DFT results

LAK on r2SCAN geometries predicts that a Ga atom (bonded to 4 O; 3.43 Å from the defect) at interstitial H (charge -1; as a hydroxyl; nearest metals Ga at 2.5 Å, Zn at 2.5 Å, Ga at 2.6 Å, Ga at 2.7 Å and Ga at 2.9 Å) in amorphous Ga-Zn-O with Ga:Zn = 5:1 (remark: such values missed their lab check; a learned potential made the glass; metals trap two of the electrons) has a quadrupole coupling C_Q of ⁷¹Ga of -8.8 MHz.